formula	space group	case	functional	remark	result
ε-Cu3Sn	Pmmn	(010) biaxial strain, ε = -2.4%	TM	-	DOS near EF (about ±0.2 eV) 0.249 states/eV per atom
Ti6TeSe3	Amm2	-	HSE06	-	calculated VBM–CBM gap 0.00 eV
sodium gold carbide NaAuC2	P4/mmm	-	HSE06	doubtful: two programs disagree under PBEsol	average Au-site bond length (2 nearest neighbors) 1.989 Å
copper mercury indium selenide CuHg2InSe4	Cm	-	PBEsol	without LO-TO splitting	top zone-centre optical mode 200 1/cm
potassium silver telluride KAgTe	P63/mmc	-	SevenNet-0 (machine-learned potential)	-	minimum optical phonon frequency ω_min at the Γ point (imaginary modes negative) 27.21 1/cm
cubic Laves phase Be2Cu	-	-	HISS+SOC	-	atomic volume 8.9 Å^3/atom
NbW4MoC6	P-6m2	-	PBEsol+SOC	-	DOS near EF (about ±0.4 eV) 0.277 states/eV per atom
manganese germanide Mn2Ge	P63/mmc	(0001) biaxial strain, ε = -0.5%	HSE06	doubtful; without LO-TO splitting	top zone-centre optical mode 228 1/cm